Calculated properties

Formula & Space group & System & Theory & Remark & Result & measured \\
\hline
Hf6NbC7 & R-3m, rhombohedral & neutral vacancy on the C sublattice (site 3 of 4), 42-atom simulation cell, with respect to the elemental phases & OFR2 & doubtful: it includes the strain energy of another functional's geometry & energy of formation 1.54 eV & - \\
Sr6AuN & C2/m, monoclinic & neutral vacancy on the N sublattice, 32-atom supercell & rev-vdW-DF2 & - & density of states within about 0.4 eV of the Fermi energy 0.809 states/eV per atom & - \\
In5P2Sb3 & Cm, monoclinic & neutral vacancy on the P sublattice (site 2 of 2), 40-atom supercell & PBEsol & - & theoretical HOMO-LUMO gap 0.000 eV & - \\
HfNiCuIn & P-3m1, trigonal & neutral Ni on the Cu site, 32-atom simulation cell, with respect to the elemental phases & MACE-MPA-0 (machine-learned potential) & - & energy of formation -0.52 eV & - \\
Cd2Hg3ZnSe6 & P3m1 & neutral Li interstitial, 36-atom cell & PBEsol & - & theoretical HOMO-LUMO gap 0.000 eV & - \\
CeO & Fm-3m & (001) surface, 7.4 Å film & r2SCAN+D3(BJ) & doubtful: it includes the strain energy of another functional's geometry & surface energy γ 1.47 J/m2 & - \\
CaMgGa2Al & - & (100) film, about 11 Å thick, with Ge for the outermost Al & HISS & - & WF 3.84 eV & - \\
Ni2InSn2 & Pmmn & (100) surface, 8.8 Å film & r2SCAN & - & average nearest-neighbour interatomic distance 2.597 angstrom; film thickness t from the outermost nuclear positions 6.998 angstrom; minimum nearest-neighbour distance 2.487 angstrom & - \\
Sn5Ge2Si5 & P1, triclinic & neutral vacancy on the Ge sublattice (next to 2 Si and 2 Sn), 24-atom simulation cell, with respect to the elemental phases & vdW-DF3-opt1 & doubtful: it includes the strain energy of another functional's geometry & energy of formation 1.54 eV & - \\
Pd3NiSi4 & Pm, monoclinic & neutral Si on the Pd site (site 3 of 3), 32-atom supercell & MS0 & - & density of states within about 0.4 eV of the Fermi energy 0.287 states/eV per atom & - \\
fcc nickel & - & neutral vacancy, 27-atom simulation cell, with respect to the elemental phases & MACE-MPA-0 (machine-learned potential) & - & energy of formation 1.58 eV & Ni (Fm-3m): vacancy formation energy 1.74 eV \\
HfPd2Ag & P4/mmm, tetragonal & (110) face, thickness t = 7.2 Å & r2SCAN+SOC & doubtful & density of states within about 0.2 eV of the Fermi energy 0.424 states/eV per atom & - \\